Calculated properties

complexation equilibrium Au(H2O)2⁺ + C6H5N3 = Au(C6H5N3)(H2O)⁺ + H2O in aqueous medium, ligand, in any protonation state: benzotriazole by ωB97M-V/SMD//B3LYP-D4 with 12 explicit outer waters plus a DLPNO-CCSD(T) correction found without them (remark: the same calculation in ωB97M-V/SMD missed its lab check; the method's mean absolute error on like measurements is 2.3 log units) → decadic logarithm of the complexation constant at 25 °C 10.1
clean (10-10) facet of GaN, etch step (*N)2(*NCl)GaCl → the surface without it + GaCl(g) (GaCl leaving; once the site has reacted with 1 Cl2), 0.99 nm² surface cell by HSE06-D3(BJ)//r²SCAN+rVV10 (remark: not checked against measurements; the product is barely a minimum) → desorption energy E_des of the volatile product 3.54 eV
bare Mo(110), surface Mo atom (bonded to 10 Mo, and to Cl and Si of the adsorbate; 0.1 Å above the adsorbate-free surface's top heavy atom) beside the adsorbed product of the step SiH2Cl* → SiH2* + Cl* (earlier: SiH2Cl2 dissociates at its bond to Cl), coverage 0.89 per nm² by r²SCAN ΔSCF on r²SCAN+rVV10 geometries (remark: its lab check passed, but had no case like this; the product may have lower forms) → Mo 3d5/2 binding energy (referenced to the Fermi level, calibrated to one measured line) 227.87 eV, ΔBE(Mo 3d5/2) vs. the substrate peak -0.03 eV, initial-state component of the Mo 3d5/2 binding energy shift with respect to the substrate line 0.08 eV, Mo 3d5/2 core-level shift from the substrate line (final-state part only) -0.11 eV
InGaZnO4 [P2/m], Co at the Ga position, Ga and Zn ordered in rows, charge 0, spin 2, about Cs symmetry, nucleus: Co with 5 O at 1.87 to 2.16 Å, part of the defect and with the most spin by PBEsol on HSE06 geometries (remark: transition-metal guests' couplings missed their lab check; the orbital term is left out, and may be large) → ⁵⁹Co Fermi contact coupling constant -117 MHz, ⁵⁹Co anisotropic HFCC T (A∥ = a_iso + 2T) 37.4 MHz
amorphous In-Ga-Zn-O (In:Ga:Zn = 3:1:1), O atom (neighbours In at 2.14 Å (which has 6 O), In at 2.19 Å (6 O), In at 2.21 Å (6 O), In at 2.35 Å (5 O); 3.03 Å from the defect) at interstitial H (charge -1; as H on metal; nearest metals In at 1.7 Å, In at 2.1 Å, In at 3.1 Å, In at 3.5 Å and Ga at 4.0 Å) by HSE06 on r²SCAN geometries (remark: such values missed their lab check; a learned potential made the glass; usually not the lowest form at this charge; includes a lasting rearrangement of the glass) → NQCC C_Q for ¹⁷O 2.49 MHz, electric-field-gradient (EFG) asymmetry η 0.64
free pair of neutral magnesium and cobalt atoms, putative electronic ground state by scalar-relativistic r²SCAN → highest occupied orbital eigenvalue εH at 1 Å -3.08 eV, highest occupied orbital eigenvalue εH at 1.1 Å -3.34 eV, highest occupied orbital eigenvalue εH at 1.2 Å -3.18 eV, highest occupied orbital eigenvalue εH at 1.3 Å -2.71 eV, highest occupied orbital eigenvalue εH at 1.4 Å -3.30 eV, highest occupied orbital eigenvalue εH at 1.5 Å -3.24 eV
CaAuAl [Pnma], r2SCAN structure, axes b < a < c by HSE06 + Boltzmann transport with a constant relaxation time (remark: the same calculation in r2SCAN missed its lab check on Hall coefficients for a constant mean free path) → low-field ordinary Hall constant at 295 K for a field applied along the a direction (positive if hole-like) 2.56 ×10⁻¹⁰ m³/C, ordinary RH (B ∥ b, B → 0, 295 K) -1.69 ×10⁻¹⁰ m³/C, weak-field ordinary Hall constant at 295 K for a c-axis field (positive if hole-like) 1.96 ×10⁻¹⁰ m³/C, orientationally averaged weak-field ordinary Hall coefficient at 295 K 0.940 ×10⁻¹⁰ m³/C
*CHC(O)O → *CC(O)O + *H over Ir(211) by harmonic transition-state theory on rev-vdW-DF2 (remark: this method missed its lab check on barriers; the saddle has no imaginary mode on a rigid slab; the saddle is mainly another motion than the bond's breaking) → base-10 logarithm of the forward reaction rate constant in s⁻¹ at 200 °C 4.7, base-10 logarithm of the forward reaction rate constant in s⁻¹ at 300 °C 6.2, base-10 logarithm of the forward reaction rate constant in s⁻¹ at 400 °C 7.3, log10 of the reverse reaction rate per site in s⁻¹ at unit coverages and 300 °C 0.5
gas-phase abstraction Ir(MeCp)(cod) + H → Ir(cyclo[C(CH2)CHCHCHCH])(cod) + H2, cod: 1,5-cyclooctadiene by PW6B95-D3(BJ)//ωB97X-D3(BJ) (remark: the same calculation in ωB97M-V missed its lab check on activation energies) → activation enthalpy ΔH‡ at 298 K for the doublet pathway from isolated reactants 17.7 kJ/mol
a free-standing (110) film of 6 cation layers cut from tetragonal (P42/nmc) HfO2, indexed on a 3.6 × 3.6 × 5.2 Å cell, with 2 H2O taken up on each face per 26 Å² cell by one-shot HSE06 on r²SCAN+rVV10 orbitals and geometries (remark: not checked against measurements; it may have no barrier to the lower form; sensitive to the arrangement of H; only metastable; the k-mesh can miss a band edge) → ionisation potential averaged over the two faces 6.65 eV, electron affinity referenced to the mean vacuum level of the two surfaces 0.62 eV, calculated energy gap (counting any surface states) 6.03 eV
Cl⁺ fragment ion production via e⁻ + MoFCl3 → MoFCl2 + Cl⁺ + 2e⁻ in the gas phase by ωB97M-V//ωB97X-D3(BJ) (remark: not checked against measurements) → thermodynamic energy threshold E_thr at 0 K 16.28 eV
H interstitial defect in the vicinity of the orthorhombic Hf0.5Zr0.5O2(100)/a-SiO2 interface, 4.1 Å into the orthorhombic Hf0.5Zr0.5O2 from interface 1, bonded to 1 O at charge +1, bonded to 1 Hf + 1 Zr at charge -1 by hybrid DFT (HSE06) (remark: one site in one model; a metastable level; the H stays a proton, with its electrons on the stack's own atoms; this method missed its lab check; includes rebonding) → vertical level above valence band of orthorhombic Hf0.5Zr0.5O2 (charge 0 to +1) 3.93 eV, Franck-Condon relaxation energy in charge state +1 after the vertical transition from 0 1.24 eV, ΔQ between the relaxed geometries of charge states +1 and 0 2.7 amu^½ Å
the gas-phase dissociative ionization e⁻ + Bi(NH2)2 → Bi(NH2) + NH2⁺ + 2 e⁻ by B2GP-PLYP-D3(BJ)//ωB97X-D3(BJ) (remark: not checked against measurements) → thermodynamic energy threshold E_thr at 0 K 13.02 eV
ordered Hf0.5Zr0.5O2 [Pc], F–vacancy complex (F_O–V_O), polar orthorhombic phase, Hf and Zr in alternate (001) planes, charge 0, spin 1/2, on the O site with 2 Hf and 1 Zr at a mean 2.11 Å and the O site with 2 Hf and 2 Zr at a mean 2.19 Å, about C1 symmetry, nucleus: Hf with 6 O at 2.07 to 2.38 Å, 3.27 Å from the atom with the most spin by DD-PBE0 on HSE06 geometries → integrated spin magnetization in the atom's Voronoi volume 0.141 electrons
amorphous In-Ga-Zn-O (In:Ga:Zn = 2:1:1), In atom (bonded to 6 O; 2.58 Å from the defect) at interstitial H (charge +1; as a hydroxyl; nearest metals Zn at 2.4 Å, Ga at 2.5 Å, In at 2.6 Å, In at 2.7 Å and In at 2.7 Å) by HSE06 on r²SCAN geometries (remark: such values missed their lab check, which had only other elements; a learned potential made the glass; the sign means little, as η is near 1) → ¹¹⁵In NQCC (C_Q) -234 MHz
Σ11 (113)[1-10] symmetric tilt grain boundary in rock-salt ZrN by DFT (r2SCAN) (remark: not checked against measurements) → EGB 2.078 J/m2, interface excess volume per area 0.86 angstrom
InAs [F-43m], Be_In at the (110) APB, after a lateral shift from the ideal structure, charge state -1 by HSE06 on r²SCAN geometries (remark: not checked against measurements; the reference site may not be converged) → segregation energy at the site closest to the fault plane (negative = bound) 0.111 eV, segregation energy at the lowest-energy site near the fault (negative = bound) 0.042 eV
Hf0.5Zr0.5O2:Ba (Pca2₁, 9.38% cation-site substitution, 4.69% of O sites vacant for charge balance), fully relaxed Zr15Hf14Ba3O61 supercell, one special quasi-random structure by DFT-PBEsol (remark: not checked against measurements; a more distorted form of the stress-free polar phase is lower) → a-axis length 5.286 angstrom, unit-cell dimension along the b axis 5.066 angstrom, cell length c 5.168 angstrom
aqueous [NbOCl2(OH)3]²⁻, distorted octahedral, singlet by B3LYP-D4/C-PCM with no outer waters → shortest Nb–Cl bond length 2.580 angstrom, maximum Nb–Cl bond length 2.869 angstrom, Nb–oxo bond length 1.744 angstrom, shortest Nb–O(hydroxide) distance 1.987 angstrom, longest Nb–O(hydroxo) distance 1.993 angstrom
a-Si3N4 with 4.3 NH2/nm² and 4.3 NH/nm², reaction N-H* + HfCl4 → N-HfCl3* + HCl at a full inhibitor layer of benzenethiol (bound by PhSH + NH2* → C6H5S* + NH3; 3.4 per nm²), less one molecule per cell,, 1.16 nm² supercell by HSE06-D3(BJ)//r²SCAN+rVV10 (remark: not checked against measurements; its edge-sharing tetrahedra may be unusually reactive; one patch of a glass that a learned potential made; the slab has a lower form) → ETS relative to the separated reactants -0.09 eV, activation barrier relative to the adsorbed state 1.46 eV, TS energy on the inhibited surface relative to that on the uninhibited surface, each at its best site 1.41 eV, reaction energy to the adsorbed products, relative to the separated reactants -0.63 eV, reaction energy between isolated reactants and isolated products -0.19 eV
the reaction Ru(C6H6)(chd)* → Ru(C6H6)* + chd* on Ru(0001) precovered with 5.0 O per nm², 1.59 nm² cell, chd: 1,3-cyclohexadiene by harmonic transition-state theory on RPBE//rev-vdW-DF2 (remark: the path may rise further; any barrier to entering the layer is left out; only an estimate, as no saddle converged; may be too fast, as any rise to the separated fragments isn't counted) → log10 of the reactive sticking probability at 300 °C, assuming no blocking by the layer -21.5
[Pt(CH3N5)(OH)(H2O)2]+ (solvent: water), square planar, singlet, ligand bound by 1 ring N, protonated at ring N; ligand, in any protonation state: 5-aminotetrazolate by ωB97M-V/SMD//B3LYP-D4 with no outer waters → orbital energy of the HOMO -9.314 eV, LUMO energy level (E_LUMO, potentially a diffuse state) 0.584 eV, implicit-solvent free energy of solvation -295.0 kJ/mol, dipole moment (origin at the center of mass) 1.78 D
metal-insulator-metal stack of monoclinic (010) HfO2 with (001) TiN electrodes, model's 11 O atoms bonded to three Hf and one Ti in the monoclinic HfO2(010) in a stack by PBEsol on r²SCAN geometries (remark: atoms' shifts narrowly missed their lab check; one small model of the interface; the stack has a lower, rebuilt form; the shift's zero is unsure by a few tenths of an eV) → average initial-state O 1s BE shift vs. the mean BE in m-HfO2(010) at 3–5.5 Å from the metal 0.35 eV, minimum initial-state O 1s core-level shift relative to the mean line position 3 to 5.5 Å from the metal in monoclinic HfO2(010) -0.02 eV, max ΔBE_initial(O 1s) vs. the m-HfO2(010) average at 3–5.5 Å from the metal 0.74 eV
SiI2 on Ru/Si-terminated RuSi(110) (CsCl prototype) by detailed balance with unit sticking on r²SCAN+rVV10//rev-vdW-DF2 (remark: the same calculation in rev-vdW-DF2 missed its lab check on binding energies; some starts fell apart, so it may be short-lived) → log10 of the thermal desorption rate constant k_des in s⁻¹ at 200 °C -13.2, log10 of the thermal desorption rate constant k_des in s⁻¹ at 300 °C -8.0, log10 of the thermal desorption rate constant k_des in s⁻¹ at 400 °C -4.3